HSE06+D3(BJ) predicts that the (010) surface of PbZnO2 [P21/m] (9.2 Å film) (remark: doubtful: the cells may differ in a second way, such as a distortion that only some of them made, so their differences needn't come from the stated change) has an ionization potential of 6.00 eV.
PBE+D3(BJ) gives a free-standing 2D crystal of gallium(II) telluride [R3m] (2 layers) (remark: doubtful) an ionization potential of 4.87 eV. When GaTe (C2/m) is measured, the ionisation energy is 4.95 eV.
GGA-PBE predicts that the (10-10) surface of HgTe [P3221] (9.6 Å film) has an ionization potential of 4.83 eV. Experiment gives HgTe (F-43m) an ionisation energy of 5.5 eV (photoelectric threshold).
GGA-PBE gives the (11-20) surface of wurtzite CdS [P63mc] (8.4 Å film) an ionization potential of 6.12 eV. When CdS (P63mc) is measured, the ionisation energy is 7.21 eV.
GGA-PBEsol gives diamond cubic silicon(111) surface [Fd-3m] (18.9 Å film, hydrogen-capped) an ionization potential of 4.68 eV.
GGA-PBE gives AlGaTlP3(010) surface [Imm2] (4.0 Å film) an ionization potential of 5.29 eV.
r2SCAN+rVV10 gives a free-standing 2D crystal of ScSb3Se2Te4 [Pm] (1 layer) (remark: doubtful) an ionization potential of 5.44 eV.
GGA-PBE predicts that a (10-10) surface slab of aluminum nitride (about 8 Å thick, with Sc for the outermost Al) has an ionization potential of 3.62 eV.
DFT-LDA gives ferroelectric sodium nitrite(010) surface (8.1 Å film) an ionization potential of 6.40 eV.
HSE06@PBE gives wurtzite gallium(III) phosphide(10-10) surface [P63mc] (13.3 Å film) an ionization potential of 5.63 eV. Measurements on GaP (F-43m) find an ionisation energy of 5.83 eV (photothreshold).
r2SCAN+D4 predicts that a free-standing 2D crystal of tetradymite-type Sb2SeTe2 (1 layer) has an ionization potential of 5.01 eV.
GGA-PBE predicts that silver(I) chloride(10-10) surface [P63mc] (3.6 Å film) has an ionization potential of 5.53 eV. When AgCl (Fm-3m) is measured, the ionisation energy is 7.55 eV (UPS).
HSE06@PBE gives the (11-20) surface of Sr2Cl2BrI [R3m] (7.2 Å film) an ionization potential of 6.49 eV.
SCAN gives cubic aluminum antimonide(110) surface (11.0 Å film) an ionization potential of 5.05 eV. Experimentally, it has an ionisation energy of 5.22 eV (single crystal, (110) face, 2e+17 carriers per cm³, 300 K, p-type, photoemission threshold).
HSEsol predicts that ordered In0.5Ga0.5As(100) surface [Pmn21] (6.2 Å film) has an ionization potential of 5.44 eV.
GGA-PBE predicts that ordered GaAs0.5Sb0.5(11-20) surface [P3m1] (4.2 Å film) has an ionization potential of 5.24 eV.
optB88-vdW predicts that tantalum(V) oxide(010) surface [Cmmm] (19.7 Å film) has an ionization potential of 5.88 eV.
GGA-PBEsol predicts that AlGa4N3P2(11-20) surface [R3m] (3.4 Å film) has an ionization potential of 5.77 eV.
DFT-LDA predicts that ordered GaP0.4As0.4Sb0.2(010) surface [Cm] (8.0 Å film) has an ionization potential of 5.08 eV.
r2SCAN+D3(BJ) gives a free-standing 2D crystal of lithium hydroxide [P4/nmm] (4 layers) an ionization potential of 5.22 eV.
GGA-PBEsol gives the (100) surface of PbS2 [I4/mcm] (12.1 Å film) an ionization potential of 4.71 eV.
GGA-PBEsol gives a sheet of InSe an ionization potential of 6.00 eV.
HSE predicts that the (11-20) surface of w-BN [P63mc] (5.1 Å film) has an ionization potential of 7.46 eV.
GGA-PBE predicts that KO3Cl phase II(11-20) surface [R3m] (11.4 Å film) has an ionization potential of 6.49 eV.
HSE06@PBE predicts that a free-standing 2D crystal of ordered Hf0.5Zr0.5Se2 [C2/m] (1 layer) has an ionization potential of 5.91 eV.
GGA-PBE gives the (010) surface of InGaAl2S6 [Cm] (3.7 Å film) an ionization potential of 5.34 eV.
PBE0@PBE predicts that a (110) film of BaTe (about 10 Å thick) has an ionization potential of 4.90 eV.
HSE06@PBE gives a free-standing 2D crystal of PtSnS4 [P2/m] (2 layers) an ionization potential of 6.67 eV.
HSE predicts that a free-standing 2D crystal of ordered Sr0.5Ca0.5CdBr4 has an ionization potential of 8.25 eV.
PBEsol+D3(BJ) predicts that GaIn2As2Sb(010) surface [Imm2] (13.1 Å film) has an ionization potential of 4.52 eV.
GGA-PBEsol gives rhombohedral germanium monotelluride(11-20) surface (4.2 Å film) an ionization potential of 4.45 eV.
PBE+D3(BJ) predicts that SnLi2N2(10-11) surface [P-3m1] (7.5 Å film) has an ionization potential of 3.08 eV.